First-principles data

- Zr2Pt3Se10 (C2/m): SG4 theoretical direct band gap 0.448 eV
- Rh3Co7 (Amm2): LDA total magnetic moment per atom 1.28 Bohr magnetons per atom
- rhombohedral Hf$_{6}$TiC$_{4}$N$_{3}$ (R3m, rhombohedral), H$_{N}$ (site 3 of 3), 1 of 12 replaced: r2SCAN unit-cell parameter a 3.228 angstrom, cell length c 55.01 angstrom, mean dopant–neighbour distance over the 6 closest atoms 2.350 angstrom, per-atom volume change ΔV/V$_{0}$ 0.005 %
- tetragonal TiRu$_{5}$Si$_{4}$ (P4/mmm, tetragonal), Bi$_{Si}$ (site 2 of 2), 1 of 16 replaced: PET-MAD-S 1.6 (machine-learned potential) substitution energy 4.17 eV
- (110)-oriented tetragonal SrGeN$_{2}$ surface (I$\bar{4}$2d, tetragonal), thickness t = 6.0 Å: r2SCAN theoretical band-gap energy 1.88 eV
- perovskite LaNiO$_{3}$ (R$\bar{3}$c, rhombohedral): r2SCAN total magnetic moment per atom 0.20 Bohr magnetons per atom
- RbK2OsO4(100) surface (I-4m2), 9.5-Å-thick slab: HSE06 maximum site-projected spin moment 0.427 Bohr magnetons
- hexagonal TiMo$_{3}$N$_{4}$ (P6$_{3}$/mmc, hexagonal): HSE06 DOS near E$_{F}$ (about ±0.4 eV) 0.373 states/eV per atom, Hill shear modulus 177.9 GPa, Young's modulus (Voigt–Reuss–Hill average) 460.2 GPa, elastic stiffness constant C$_{11}$ 513.6 GPa, elastic stiffness constant C$_{12}$ 315.1 GPa, elastic stiffness constant C$_{13}$ 211.6 GPa
- Mo2Ir3Co3 (P-6m2), Re substituting for Mo (site 1 of 2), 1 in 6: r2SCAN DOS near E$_{F}$ (about ±0.4 eV) 0.607 states/eV per atom, spin polarisation in the vicinity of the Fermi level -4.57 %, net spin magnetisation per cell 11.49 Bohr magnetons, maximum site-projected spin moment 1.518 Bohr magnetons
- Y2ScNiZn2 (P2/m): r²SCAN+rVV10 theoretical band-gap energy 0.00 eV
- trigonal Pd$_{3}$V$_{2}$S$_{8}$ (P$\bar{3}$m1, trigonal), nanosheet, 3L: rVV10 IP 6.61 eV
- (10$\bar{1}$0)-oriented hexagonal SrLa$_{2}$Cu$_{6}$ surface (P6/mmm, hexagonal), thickness t = 19.1 Å: r2SCAN work function φ 3.30 eV
- (100)-oriented tetragonal BaPtGe$_{3}$ surface (I4mm, tetragonal), thickness t = 6.8 Å: PBEsol surface energy σ 0.87 J/m2
- LaCoNiAs2, (100) film, about 8 Å thick, with Nd for the outermost La: PBEsol (remark: doubtful) DOS near E$_{F}$ (about ±0.2 eV) 1.216 states/eV per atom, spin polarisation in the vicinity of the Fermi level 30.24 %
- (110)-oriented cubic AuInSn surface (F$\bar{4}$3m, cubic), thickness t = 7.0 Å: SCAN+rVV10 work function φ 4.47 eV
- Si4CGe3 (C2), Bi substituting for Ge (site 3 of 3), 1 in 24: r2SCAN unit-cell parameter a 11.70 angstrom, lattice constant b 5.284 angstrom, cell length c 10.45 angstrom, mean dopant–neighbour distance over the 4 closest atoms 2.623 angstrom, per-atom volume change ΔV/V$_{0}$ 0.971 %
- monoclinic MgCd$_{5}$Te$_{6}$ (P2, monoclinic), neutral Mg$_{Cd}$ (site 1 of 3), 24-atom supercell, referenced to the pure elements: PBEsol defect formation energy -0.89 eV
- InGa4P4As (Cm), Si substituting for Ga (site 3 of 4), 1 in 12: PBEsol substitution energy 1.33 eV
- Bi6O8S (R-3): PBEsol ΔH$_{f}$ -1.14 eV/atom
- trigonal nickel selenide (NiSe) (P$\bar{3}$m1, trigonal): LDA DOS near E$_{F}$ (about ±0.2 eV) 0.851 states/eV per atom, average electron speed at the Fermi level 3.601 10⁵ m/s
- (001)-oriented lithium tungstate-IV surface, thickness t = 12.5 Å: PBEsol IP 7.22 eV
- trigonal Sr$_{3}$ScTa$_{2}$O$_{9}$ (P$\bar{3}$m1, trigonal), Ba$_{Sr}$ (site 2 of 2), 1 of 6 replaced: r²SCAN+SOC (remark: doubtful: it includes the strain energy of another functional's geometry) substitution energy -0.06 eV
- monoclinic W$_{3}$O$_{8}$ (P2/c, monoclinic), Mo$_{W}$ (site 1 of 2), 1 of 12 replaced: vdW-DF-cx (remark: doubtful: it includes the strain energy of another functional's geometry) substitution energy 0.27 eV
- (10$\bar{1}$0)-oriented trigonal SrLa$_{2}$ surface (P$\bar{3}$m1, trigonal), thickness t = 13.1 Å: HSE06 (remark: doubtful: it includes the strain energy of another functional's geometry) surface energy σ 0.65 J/m2